single O vacancy near where Al<sub>2</sub>O<sub>3</sub> meets the As-terminated (001) face of In<sub>0.5</sub>Ga<sub>0.5</sub>As, 1.0 Å into the amorphous Al2O3 from interface 1, the upper As-terminated (001) face of In0.5Ga0.5As against Al2O3, at a site bonded to 3 Al | DFT-HSE06 (remark: one site in one model; shallow levels aren't counted; includes a wider rearrangement of the stack) | stable charge across the gap of In0.5Ga0.5As: 0.00 e